| Crystal | Symmetry | System | Functional | Vacuum work function [eV] |
|---|---|---|---|---|
| VPd11 | Cmmm | (010) surface, 11.6 Å film | r2SCAN+SOC | 4.89 |
| Mg2InN | R-3m | (11-20) surface plane, 8.0 Å film | r2SCAN+D3(BJ)-ATM | 3.90 |